SrYCuS3 (space group Cmcm), neutral Cu vacancy, 36-atom cell, from the pure elements by PET-MAD-S 1.6+D3(BJ) (machine-learned potential) → formation energy 0.7 eV
V2Ir3Zn (space group P4/mmm), neutral V vacancy, 24-atom cell, from the pure elements by r2SCAN+SOC (remark: doubtful: it includes the strain energy of another functional's geometry) → formation energy 2.4 eV
La₃Si₂N₃O₄ (space group I4̄m2), neutral copper interstitial defect (Cuᵢ), vs. pure elements, 60 atoms/cell by SG4 → formation energy 5.2 eV
Co₈Ge (space group I4/mmm), neutral hydrogen interstitial defect (Hᵢ), Co-rich case, periodic cell with 27 atoms by BEEF-vdW (remark: doubtful: it includes the strain energy of another functional's geometry) → formation energy 0.3 eV
Ga₂Al₂AsSb₃ (space group Pm), neutral vacant antimony site (Va_Sb) (site 6 of 6), vs. pure elements, 32 atoms/cell by PBEsol → formation energy 2.6 eV
Ta₂NbWS₈ (space group P3m1), neutral vacant niobium site (Va_Nb), vs. pure elements, 48 atoms/cell by HSE06 (remark: doubtful: it includes the strain energy of another functional's geometry) → formation energy 6.5 eV
RbMgBO₃ (space group P2₁3), neutral vacant magnesium site (Va_Mg), vs. pure elements, 24 atoms/cell by PET-OMat-S+D3(BJ) (machine-learned potential) → formation energy 8.2 eV
Pd₆CuGa (space group P4/mmm), neutral vacant copper site (Va_Cu), vs. pure elements, 32 atoms/cell by PET-OMAD-S (machine-learned potential) → formation energy 1.5 eV
Ti₅V₃C₄ (space group Cm), neutral vacant titanium site (Va_Ti) (site 4 of 5), vs. pure elements, 36 atoms/cell by MACE-MPA-0 (machine-learned potential) → formation energy 3.9 eV
AgVF₆ (space group R3̄), neutral vacant silver site (Va_Ag), vs. pure elements, 32 atoms/cell by WC (remark: doubtful: it includes the strain energy of another functional's geometry) → formation energy 1.3 eV
Pb₄Sn₃S₅Se₂ (space group Cm), neutral lithium interstitial defect (Liᵢ), vs. pure elements, 42 atoms/cell by r2SCAN (remark: doubtful) → formation energy -0.4 eV
Sn3GeO8 (space group Cm), neutral Ge-on-Sn antisite (site 3 of 3), 36-atom cell, from the pure elements by LDA (remark: doubtful: it includes the strain energy of another functional's geometry) → formation energy 0.0 eV
BaZnOS (barium zinc oxysulfide) (space group Pca2₁), neutral sulfur interstitial (Sᵢ), vs. pure elements, 32 atoms/cell by rev-vdW-DF2 (remark: doubtful: it includes the strain energy of another functional's geometry) → formation energy 0.8 eV
Ca₂VMnO₇ (space group Cm), neutral calcium interstitial (Caᵢ), vs. pure elements, 33 atoms/cell by PBEsol → formation energy -3.2 eV
In₂GaTe₂Se (space group I4mm), neutral selenium antisite on the gallium site (Se_Ga), vs. pure elements, 30 atoms/cell by LDA (remark: doubtful: it includes the strain energy of another functional's geometry) → formation energy 0.5 eV
Pd₇Te (space group Fm3̄m), neutral palladium antisite on the tellurium site (Pd_Te), Te-rich case, periodic cell with 32 atoms by HSE06 (remark: doubtful: it includes the strain energy of another functional's geometry) → formation energy 2.0 eV
La₃MoO₆ (space group R3̄), neutral hydrogen interstitial defect (Hᵢ), vs. pure elements, 40 atoms/cell by r2SCAN (remark: not the ground state; doubtful: two programs disagree under PBEsol) → formation energy 0.3 eV
Hf₆RhSn₂ (space group P6̄2m), neutral tin antisite on the hafnium site (Sn_Hf) (13-fold site), vs. pure elements, 27 atoms/cell by HSE06 (remark: doubtful: it includes the strain energy of another functional's geometry) → formation energy 1.3 eV
ScInGa₂O₆ (space group Cm), neutral vacant gallium site (Va_Ga) (4-fold site), vs. pure elements, 30 atoms/cell by GAM (remark: doubtful: it includes the strain energy of another functional's geometry) → formation energy 8.7 eV
Sn₂Te₃ (space group R3̄m), neutral boron interstitial defect (Bᵢ), Sn-rich case, periodic cell with 35 atoms by r2SCAN+rVV10 → formation energy 1.5 eV
K₂NaBi (space group P6₃/mmc), neutral vacant sodium site (Va_Na), vs. pure elements, 32 atoms/cell by r2SCAN → formation energy 1.4 eV
GaAl₃As₄ (space group R3m), neutral vacant aluminum site (Va_Al) (site 2 of 6), vs. pure elements, 48 atoms/cell by PBEsol → formation energy 3.9 eV
ZrSiC₂ (space group P3m1), neutral lithium interstitial defect (Liᵢ), vs. pure elements, 36 atoms/cell by PET-OMat-S (machine-learned potential) → formation energy -0.1 eV
Mg₃HfZr₁₂ (space group P4/mmm), neutral magnesium antisite on the zirconium site (Mg_Zr) (site 5 of 5), vs. pure elements, 32 atoms/cell by PBEsol → formation energy 0.4 eV
Ta₃Nb₅P₈ (space group P1), neutral vacant phosphorus site (Va_P) (site 5 of 5), vs. pure elements, 32 atoms/cell by PBEsol → formation energy 4.5 eV
LaAg₆Al₆ (space group C2/m), neutral aluminum antisite on the silver site (Al_Ag) (site 1 of 3), vs. pure elements, 26 atoms/cell by HSE06 (remark: doubtful: it includes the strain energy of another functional's geometry) → formation energy 0.1 eV
WMo₂VTe₈ (space group P6̄m2), neutral vanadium antisite on the tellurium site (site 1 of 4), vs. pure elements, 36 atoms/cell by rVV10 (remark: doubtful: this method may have relaxed the cell to another structure than the given one) → formation energy 3.0 eV
AgPbBr₃ (space group Pm), neutral vacant lead site (Va_Pb), vs. pure elements, 35 atoms/cell by r2SCAN+rVV10 (remark: doubtful: it includes the strain energy of another functional's geometry) → formation energy 3.7 eV
MnCo₃Ga₂ (space group P3̄m1), neutral vacant cobalt site (Va_Co) (next to 4 Ga and 4 Mn), vs. pure elements, 36 atoms/cell by PET-OMat-S (machine-learned potential) → formation energy 1.0 eV
Zn₁₂In (space group C2/m), neutral indium antisite on the zinc site (In_Zn) (site 3 of 3), In-rich case, periodic cell with 26 atoms by HSE06 (remark: doubtful: it includes the strain energy of another functional's geometry) → formation energy 0.5 eV
CsRbHgSn (space group Amm2), neutral vacant tin site (Va_Sn) (6-fold site), vs. pure elements, 32 atoms/cell by PBEsol (remark: doubtful) → formation energy 1.3 eV
Sn4PtSe10 (space group P-3m1), neutral Sn vacancy (site 2 of 2), 45-atom cell, from the pure elements by HSE06 (remark: doubtful: it includes the strain energy of another functional's geometry) → formation energy 5.1 eV